Computed values

formula	symmetry	system	theory	remark	result
CuInHfS4	Imma	antisite Cu on the In sublattice (Cu_In)	HSE06	further charges may be stable	(0/-1) defect level above the top of the valence band 0.23 eV; (0/-1) defect level below the bottom of the conduction band 1.06 eV; (-1/-2) defect level above the top of the valence band 0.97 eV; (-1/-2) defect level below the bottom of the conduction band 0.32 eV
Ga7BN8	Cm	Ga monovacancy (V_Ga), Wyckoff position 4b at (0.34, 0.24, 0.17)	HSE06	-	(+2/+1) defect level above the top of the valence band 0.75 eV; (+2/+1) defect level below the bottom of the conduction band 2.67 eV; (+1/0) defect level above the top of the valence band 1.64 eV; (+1/0) defect level below the bottom of the conduction band 1.78 eV; (0/-2) defect level above the top of the valence band 2.07 eV; (0/-2) defect level below the bottom of the conduction band 1.35 eV
Zn3TeSe2	Cc	native Se interstitial (Se_i), defect formation energy minimized over growth conditions	r2SCAN+rVV10 with HSE06 band edges	-	formation energy with the Fermi level at midgap 2.86 eV
wurtzite GaN	P63mc	Na on Ga's site	DD-RSH-CAM	-	(+1/0) defect level above the top of the valence band 1.14 eV; (+1/0) defect level below the bottom of the conduction band 2.49 eV; (0/-1) defect level above the top of the valence band 1.43 eV; (0/-1) defect level below the bottom of the conduction band 2.20 eV; (-1/-2) defect level above the top of the valence band 1.79 eV; (-1/-2) defect level below the bottom of the conduction band 1.84 eV
SmRu2Ge2	I4/mmm	(001) surface, ending in half a plane of Sm over Ge	r2SCAN	-	surface energy γ 1.27 J m-2
Y3Mg3Ir2Pt	P-62m	(11-20) surface, ending in half a plane of Mg over 2 Mg	r2SCAN	-	E_vac − EF 3.51 eV
BaAg2SnSe4	I222	(001) surface plane, top layer AgSe2, then BaSn, from the bulk band edges	HSE06	-	ionisation energy 4.86 eV
GaVO4	C2/m	(20-1) surface, ending in O over V and O	r2SCAN	-	depth of empty surface states below the conduction band minimum 0.23 eV; average surface stress (fxx + fyy)/2 (positive in tension) 4.3 N/m